Simulation summary

Task: estimate the r2SCAN+rVV10 result for one copper atom on an unsupported 1T-phase ZrS2 monolayer with one sulfur vacancy on the upper side (at the top of the penetration barrier) (remark: the spin state depends on the k-mesh).
Answer: atomic moment of copper by Hirshfeld analysis 0.00 μB and total spin moment of the cell 1 μB

Q: What does r2SCAN+rVV10 give for single copper atom on free-standing graphene with a divacancy whose 4 rim carbons each carry one H (at the top of the penetration barrier) (remark: the spin state depends on the k-mesh)?
A: The atomic moment of copper by Hirshfeld analysis is 0.07 μB and the total spin moment of the cell is 0.02 μB.